* adsorbed CHF3 on CH3-terminated amorphous SiO2, with 4.1 CH3 per nm² bonded to surface Si, intact molecule, surface coverage 0.69 nm^-2: r2SCAN+rVV10 (remark: not checked against measurements; one small patch, and a learned potential made the glass) ΔE_ads (negative means binding) -0.41 eV